Calculated properties

## Li₁₄Mn₂Se₉ in P3̄
r2SCAN results
Mn-site V_zz: -0.55 ×10²¹ V/m²
EFG asymmetry (Mn): 0.01
absolute value of eQV_zz/h at the manganese nucleus: 4.41 MHz
highest nuclear quadrupole resonance frequency of manganese: 1.32 MHz

## BaMn₂Ru₄O₁₁ in C2/c
r2SCAN+U results
Ba-site V_zz: -7.45 ×10²¹ V/m²
EFG asymmetry (Ba): 0.12
absolute value of eQV_zz/h at the barium nucleus: 42.5 MHz
highest nuclear quadrupole resonance frequency of barium: 21.3 MHz

## SrEuCu₂S₂F₂ in P4mm
r2SCAN results
Sr-site V_zz: -0.24 ×10²¹ V/m²
EFG asymmetry (Sr): 0.00
absolute value of eQV_zz/h at the strontium nucleus: 1.78 MHz
highest nuclear quadrupole resonance frequency of strontium: 0.296 MHz
Eu-site V_zz: 0.21 ×10²¹ V/m²
EFG asymmetry (Eu): 0.00

## RuBr2Cl2 in Cmmm
r2SCAN+rVV10 results
Ru-site V_zz: 4.98 ×10²¹ V/m²
EFG asymmetry (Ru): 0.39
absolute value of eQV_zz/h at the ruthenium nucleus: 55.4 MHz
highest nuclear quadrupole resonance frequency of ruthenium: 16.2 MHz
Br-site V_zz: -39.4 ×10²¹ V/m²
EFG asymmetry (Br): 0.29

## FrGdPo₂ in R3̄m
r2SCAN+rVV10 results
Fr-site V_zz: -24.0 ×10²¹ V/m²
EFG asymmetry (Fr): 0.00
Gd-site V_zz: 0.70 ×10²¹ V/m²
EFG asymmetry (Gd): 0.11
absolute value of eQV_zz/h at the gadolinium nucleus: 21.6 MHz
highest nuclear quadrupole resonance frequency of gadolinium: 10.8 MHz

## ZnNi₂WO₆ in R3
r2SCAN+U results
Zn-site V_zz: 8.76 ×10²¹ V/m²
EFG asymmetry (Zn): 0.00
absolute value of eQV_zz/h at the zinc nucleus: 25.9 MHz
highest nuclear quadrupole resonance frequency of zinc: 7.76 MHz
W-site V_zz: 13.2 ×10²¹ V/m²
EFG asymmetry (W): 0.00

## Nb4InC2Se in P-6m2
r2SCAN results
Se-site V_zz: 9.42 ×10²¹ V/m²
EFG asymmetry (Se): 0.00

## Ba₂MgPt₄Ge₃ in P4̄m2
r2SCAN results
Ba-site V_zz: -4.16 ×10²¹ V/m²
EFG asymmetry (Ba): 0.06
absolute value of eQV_zz/h at the barium nucleus: 23.7 MHz
highest nuclear quadrupole resonance frequency of barium: 11.9 MHz
Mg-site V_zz: 1.05 ×10²¹ V/m²
EFG asymmetry (Mg): 0.00

## TiNbB₄ in P6/mmm
r2SCAN results
Ti-site V_zz: 2.28 ×10²¹ V/m²
EFG asymmetry (Ti): 0.00
absolute value of eQV_zz/h at the titanium nucleus: 13.6 MHz
highest nuclear quadrupole resonance frequency of titanium: 2.92 MHz
Nb-site V_zz: 4.08 ×10²¹ V/m²
EFG asymmetry (Nb): 0.00

## ScNiRhIr in Pmmm
r2SCAN results
Sc-site V_zz: 1.10 ×10²¹ V/m²
EFG asymmetry (Sc): 0.34
absolute value of eQV_zz/h at the scandium nucleus: 5.83 MHz
highest nuclear quadrupole resonance frequency of scandium: 1.23 MHz
Ni-site V_zz: 0.84 ×10²¹ V/m²
EFG asymmetry (Ni): 0.50

## Ac₆TcO₁₂ in R3̄
r2SCAN results
Ac-site V_zz: -42.2 ×10²¹ V/m²
EFG asymmetry (Ac): 0.61
Tc-site V_zz: -12.6 ×10²¹ V/m²
EFG asymmetry (Tc): 0.00
absolute value of eQV_zz/h at the technetium nucleus: 39.3 MHz
highest nuclear quadrupole resonance frequency of technetium: 6.55 MHz

## PdSeO₃ in C2/m
r2SCAN+rVV10 results
Se-site V_zz: -35.7 ×10²¹ V/m²
EFG asymmetry (Se): 0.19

## MnCuGaAl in Pmmm
r2SCAN results
Al-site V_zz: 1.44 ×10²¹ V/m²
EFG asymmetry (Al): 0.65
absolute value of eQV_zz/h at the aluminum nucleus: 5.12 MHz
highest nuclear quadrupole resonance frequency of aluminum: 1.44 MHz

## LaTaB4 in P6/mmm
r2SCAN results
La-site V_zz: -23.7 ×10²¹ V/m²
EFG asymmetry (La): 0.00
absolute value of eQV_zz/h at the lanthanum nucleus: 118 MHz
highest nuclear quadrupole resonance frequency of lanthanum: 25.3 MHz
Ta-site V_zz: 4.01 ×10²¹ V/m²
EFG asymmetry (Ta): 0.00

## Ra(PF6)2 in P1
r2SCAN+rVV10 results
Ra-site V_zz: 11.5 ×10²¹ V/m²
EFG asymmetry (Ra): 0.46

## (NHXeSF5)(AsF6) in P-1
r2SCAN+rVV10 results
Xe-site V_zz: 181 ×10²¹ V/m²
EFG asymmetry (Xe): 0.06
absolute value of eQV_zz/h at the xenon nucleus: 498 MHz
highest nuclear quadrupole resonance frequency of xenon: 249 MHz
S-site V_zz: -4.83 ×10²¹ V/m²
EFG asymmetry (S): 0.11

## C₁₄H₁₃AgN₂O₁₀ in P1̄
r2SCAN+rVV10 results
Ag-site V_zz: -13.1 ×10²¹ V/m²
EFG asymmetry (Ag): 0.94

## Ca₂MgTeO₆ in P2₁/c
r2SCAN results
Ca-site V_zz: -2.35 ×10²¹ V/m²
EFG asymmetry (Ca): 0.23
absolute value of eQV_zz/h at the calcium nucleus: 2.32 MHz
highest nuclear quadrupole resonance frequency of calcium: 0.493 MHz
Mg-site V_zz: -0.21 ×10²¹ V/m²
EFG asymmetry (Mg): 0.60

## ordered IrSn₀.₅Ge₀.₅ in P2₁/c
r2SCAN results
Sn-site V_zz: 10.3 ×10²¹ V/m²
EFG asymmetry (Sn): 0.95
Ge-site V_zz: -6.18 ×10²¹ V/m²
EFG asymmetry (Ge): 0.78
absolute value of eQV_zz/h at the germanium nucleus: 29.3 MHz
highest nuclear quadrupole resonance frequency of germanium: 4.63 MHz

## ZnMnHfS₄ in Imma
r2SCAN results
Zn-site V_zz: -2.87 ×10²¹ V/m²
EFG asymmetry (Zn): 0.79
absolute value of eQV_zz/h at the zinc nucleus: 8.48 MHz
highest nuclear quadrupole resonance frequency of zinc: 2.32 MHz
Mn-site V_zz: 2.61 ×10²¹ V/m²
EFG asymmetry (Mn): 0.23

## Pa₂CH₂ in P3̄m1
r2SCAN results
C-site V_zz: -0.15 ×10²¹ V/m²
EFG asymmetry (C): 0.00
H-site V_zz: 0.04 ×10²¹ V/m²

## CrCo₅ in Amm2
r2SCAN results
Cr-site V_zz: -0.37 ×10²¹ V/m²
EFG asymmetry (Cr): 0.44
absolute value of eQV_zz/h at the chromium nucleus: 1.34 MHz
highest nuclear quadrupole resonance frequency of chromium: 0.694 MHz

## Rb₂CoF₄ in I4/mmm
r2SCAN+U results
Rb-site V_zz: -0.45 ×10²¹ V/m²
EFG asymmetry (Rb): 0.20
absolute value of eQV_zz/h at the rubidium nucleus: 1.45 MHz
highest nuclear quadrupole resonance frequency of rubidium: 0.730 MHz
Co-site V_zz: 9.34 ×10²¹ V/m²
EFG asymmetry (Co): 0.38

## CaTiO(PO₄) in C2/c
r2SCAN+U results
Ca-site V_zz: 5.28 ×10²¹ V/m²
EFG asymmetry (Ca): 0.93
absolute value of eQV_zz/h at the calcium nucleus: 5.21 MHz
highest nuclear quadrupole resonance frequency of calcium: 1.01 MHz
Ti-site V_zz: -6.93 ×10²¹ V/m²
EFG asymmetry (Ti): 0.07